DFT results

GaN/amorphous Hf₀.₈Sr₀.₂O₁.₅₄N₀.₁₇ interface / r2SCAN with hybrid band edges (remark: a learned potential made the glass) / hole barrier 0.24 eV
Ga₃Cu/amorphous Al₂O₃ stack / r2SCAN with HSE06 band edges (remark: a learned potential made the glass; doubtful) / hole barrier 4.508 eV
crystalline HfC/amorphous Al₂O₃ stack, interfacial oxygen 4.5 nm⁻² / r2SCAN with HSE06 band edges (remark: a learned potential made the glass; doubtful) / hole barrier 4.591 eV
4H-SiC/amorphous AlBO₃ interface / r2SCAN with hybrid band edges (remark: a learned potential made the glass) / hole barrier 3.56 eV
monolayer BiOCl on Pb(100) / r2SCAN+rVV10 with HSE06 band edges (remark: this method failed a lab check: a barrier's change between two contacts, against spectra) / hole barrier 3.833 eV
Ta₃Tl/amorphous SiO₂ stack / r2SCAN with HSE06 band edges (remark: a learned potential made the glass; doubtful) / hole barrier 5.251 eV
crystalline WC/amorphous ZrO₂ stack, interfacial oxygen 7 nm⁻² / r2SCAN with HSE06 band edges (remark: a learned potential made the glass; doubtful) / hole barrier 3.712 eV
Zr3Rh on amorphous ZrO2 / r2SCAN with HSE06 band edges (remark: a learned potential made the glass; doubtful) / hole barrier 4.149 eV
Ta₃Ca/amorphous Al₂O₃ stack / r2SCAN with HSE06 band edges (remark: a learned potential made the glass; doubtful) / hole barrier 5.107 eV
4H-SiC/amorphous P₀.₈Ti₀.₂O₂.₄ interface / r2SCAN with hybrid band edges (remark: a learned potential made the glass) / hole barrier 0.764 eV
BiOCl monolayer/Mo(111) interface / r2SCAN+rVV10 with HSE06 band edges (remark: the sheet didn't stay whole; this method failed a lab check: a barrier's change between two contacts, against spectra) / hole barrier 4.119 eV
Pt₃Fe/amorphous SiO₂ stack / r2SCAN with HSE06 band edges (remark: a learned potential made the glass; doubtful) / hole barrier 4.123 eV